{"formula": "AlNi12P3", "sg": "P4/mmm, #123", "case": "(100) in-plane biaxial strain of +0.8%", "xc": "HSE06", "density of electronic states g(E) within roughly 0.4 eV on either side of the Fermi level [states/eV per atom]": 0.406, "strain energy [meV per atom]": 1.246, "mean biaxial stress (tension positive) [GPa]": 2.324}
{"formula": "W2Ti", "sg": "P63/mmc, #194", "xc": "r2SCAN", "density of electronic states g(E) within roughly 0.4 eV on either side of the Fermi level [states/eV per atom]": 0.524, "Voigt–Reuss–Hill shear modulus [GPa]": 84.96, "E_VRH [GPa]": 226.5, "C11 [GPa]": 367.8, "C12 [GPa]": 160.8, "C13 [GPa]": 156.8}
{"formula": "GaP5", "sg": "Cc, #9", "case": "6 GPa", "xc": "PBEsol+D3(BJ)", "density of electronic states g(E) within roughly 0.4 eV on either side of the Fermi level [states/eV per atom]": 0.245}
{"formula": "TaNb2Ru8Co", "sg": "Cm", "case": "-1% biaxial strain in the (001) plane", "xc": "r2SCAN", "density of electronic states g(E) within roughly 0.4 eV on either side of the Fermi level [states/eV per atom]": 1.067, "strain energy [meV per atom]": 5.463, "mean biaxial stress (tension positive) [GPa]": -6.094}
{"formula": "Nb3GeO6", "sg": "P6322", "case": "+1.6% biaxial strain in the (0001) plane", "xc": "LDA", "density of electronic states g(E) within roughly 0.4 eV on either side of the Fermi level [states/eV per atom]": 0.431}
{"formula": "AgBi2F8", "sg": "C2/m", "xc": "r2SCAN", "density of electronic states g(E) within roughly 0.4 eV on either side of the Fermi level [states/eV per atom]": 0.323}
{"formula": "HfY5N6", "sg": "C2/m, #12", "xc": "HSE06", "density of electronic states g(E) within roughly 0.4 eV on either side of the Fermi level [states/eV per atom]": 0.108}
{"formula": "In8IrCu3", "sg": "Pm-3m, #221", "xc": "optB88-vdW", "remark": "doubtful", "density of electronic states g(E) within roughly 0.4 eV on either side of the Fermi level [states/eV per atom]": 0.391}
{"formula": "Al2NbTi5C4", "sg": "P3m1, #156", "xc": "PBEsol", "density of electronic states g(E) within roughly 0.4 eV on either side of the Fermi level [states/eV per atom]": 0.333}
{"formula": "Ga3Mn2", "sg": "P-3m1, #164", "case": "AFM, alternating (11-20) planes", "xc": "PBEsol", "density of electronic states g(E) within roughly 0.4 eV on either side of the Fermi level [states/eV per atom]": 0.896, "maximum site-projected spin moment [μ_B]": 1.630, "energy relative to the FM-initialized state [meV per Mn atom]": 99.29}
{"formula": "Zr4S5Se2Te", "sg": "P3m1, #156", "xc": "rMGGAC", "remark": "doubtful: the average over energy may be far from the value at the Fermi level itself, and can even change the other way", "density of electronic states g(E) within roughly 0.4 eV on either side of the Fermi level [states/eV per atom]": 0.371}
{"formula": "Fe2Ti3Zr6Hf3Se4", "sg": "P31m, #157", "case": "1.5 GPa", "xc": "HSE06", "density of electronic states g(E) within roughly 0.4 eV on either side of the Fermi level [states/eV per atom]": 0.472}
{"formula": "Pb2Sr3Ba3SbGe3", "sg": "C2, #5", "case": "(010) in-plane biaxial strain of -2%", "xc": "HSE06", "density of electronic states g(E) within roughly 0.4 eV on either side of the Fermi level [states/eV per atom]": 0.418}
{"formula": "ZrWCr4", "sg": "Pmma", "xc": "PBEsol", "density of electronic states g(E) within roughly 0.4 eV on either side of the Fermi level [states/eV per atom]": 1.075}
{"formula": "Pd8Mn", "sg": "I4/mmm, #139", "case": "non-spin-polarized", "xc": "PBEsol", "density of electronic states g(E) within roughly 0.4 eV on either side of the Fermi level [states/eV per atom]": 1.774, "energy relative to the FM-initialized state [meV per Mn atom]": 1429}
{"formula": "Zr2SeS", "sg": "P-3m1", "xc": "HSE06", "density of electronic states g(E) within roughly 0.4 eV on either side of the Fermi level [states/eV per atom]": 0.296}
{"formula": "In12NiCo", "sg": "I4/mmm, #139", "case": "(110) in-plane biaxial strain of +0.75%", "xc": "r2SCAN", "density of electronic states g(E) within roughly 0.4 eV on either side of the Fermi level [states/eV per atom]": 0.537, "mean biaxial stress (tension positive) [GPa]": 0.672}
{"formula": "Hg3ZnMg2Sr2Si4", "sg": "Pm, #6", "xc": "HSE06", "density of electronic states g(E) within roughly 0.4 eV on either side of the Fermi level [states/eV per atom]": 0.127}
{"formula": "Pb5Sn6Si5", "sg": "P3m1, #156", "case": "at the lattice parameters of Sn6Ge5Si5", "xc": "PBEsol", "density of electronic states g(E) within roughly 0.4 eV on either side of the Fermi level [states/eV per atom]": 0.252}
{"formula": "Ti8SiGeC4S2", "sg": "Imm2", "case": "at 8 GPa", "xc": "vdW-DF3-opt2", "density of electronic states g(E) within roughly 0.4 eV on either side of the Fermi level [states/eV per atom]": 0.351}
{"formula": "Ru3Ir3Co", "sg": "Cm", "case": "spins 120° spiral", "xc": "BLYP", "density of electronic states g(E) within roughly 0.4 eV on either side of the Fermi level [states/eV per atom]": 1.302, "maximum site-projected spin moment [μ_B]": 1.197, "ΔE with respect to the parallel-spin start [meV per Co atom]": 134.9}
{"formula": "SnBi2Cu2O4SeS", "sg": "Cmcm, #63", "xc": "r2SCAN+rVV10", "density of electronic states g(E) within roughly 0.4 eV on either side of the Fermi level [states/eV per atom]": 0.172}
{"formula": "Ti2HfSe6", "sg": "P-31c, #163", "xc": "r2SCAN+D3(BJ)", "density of electronic states g(E) within roughly 0.4 eV on either side of the Fermi level [states/eV per atom]": 0.236, "E − E(P-31m order, 67% unlike pairs) [meV per atom]": -0.315}
{"formula": "Pd4Se", "sg": "P-421c, #114", "xc": "LDA", "density of electronic states g(E) within roughly 0.4 eV on either side of the Fermi level [states/eV per atom]": 0.547}
{"formula": "CdGeAs2", "sg": "Ama2", "xc": "WC", "density of electronic states g(E) within roughly 0.4 eV on either side of the Fermi level [states/eV per atom]": 0.207}
{"formula": "AlAu5Mn", "sg": "P4/mmm, #123", "xc": "PBEsol", "density of electronic states g(E) within roughly 0.4 eV on either side of the Fermi level [states/eV per atom]": 0.378, "maximum site-projected spin moment [μ_B]": 4.221}
{"formula": "AlAg3La2", "sg": "Fmmm, #69", "case": "+6.75% [001]/[010] shear strain", "xc": "HSE06", "density of electronic states g(E) within roughly 0.4 eV on either side of the Fermi level [states/eV per atom]": 0.641}
{"formula": "Rh2FeSe4", "sg": "P-1, #2", "xc": "PBEsol", "density of electronic states g(E) within roughly 0.4 eV on either side of the Fermi level [states/eV per atom]": 0.631, "maximum site-projected spin moment [μ_B]": 1.460}
{"formula": "AlGa5N3As3", "sg": "P3m1, #156", "case": "(0001) in-plane biaxial strain of -1.2%", "xc": "HSE06", "density of electronic states g(E) within roughly 0.4 eV on either side of the Fermi level [states/eV per atom]": 0.073}
{"formula": "Ta3BaO8", "sg": "C2/m, #12", "xc": "HSE06", "density of electronic states g(E) within roughly 0.4 eV on either side of the Fermi level [states/eV per atom]": 0.210}
{"formula": "Tl5Ag", "sg": "I4/mcm, #140", "xc": "PBEsol", "density of electronic states g(E) within roughly 0.4 eV on either side of the Fermi level [states/eV per atom]": 0.423, "Voigt–Reuss–Hill shear modulus [GPa]": 5.96, "E_VRH [GPa]": 16.98, "C11 [GPa]": 43.66, "C12 [GPa]": 35.41, "C13 [GPa]": 31.64}
{"formula": "Hf2Zr2RuRh3", "sg": "Pm", "case": "Amm2 order with 20% unlike pairs", "xc": "AM05", "density of electronic states g(E) within roughly 0.4 eV on either side of the Fermi level [states/eV per atom]": 0.492}